Computed values

rev-vdW-DF2 predicts that substitutional Ag on the Ta site 0.6 Å below the N-terminated ε-TaN(10$\bar{1}$1) surface (Ag does not stay on-site when relaxed) (remark: metastable, as the impurity lies lower away from the site) has a vertical position of Ag above the clean surface's outermost atoms of 0.22 Å, an off-site displacement of Ag of 1.01 Å, a shortest Ag–N distance of 2.14 Å, a shortest Ag–Ta distance of 2.89 Å, a q$_{Bader}$(Ag) of 0.35 e and a largest atomic displacement in the host lattice of 0.19 Å.
rev-vdW-DF2 predicts that a single Ag-for-Si substitution 2.3 Å deep in the Mo/Si-terminated (110) slab of tetragonal MoSi$_2$ has a vertical position of Ag above the clean surface's outermost atoms of -2.17 Å, an off-site displacement of Ag of 0.10 Å, a shortest Ag–Si distance of 2.56 Å, a shortest Ag–Mo distance of 2.72 Å, a q$_{Bader}$(Ag) of -0.43 e and a largest atomic displacement in the host lattice of 0.27 Å.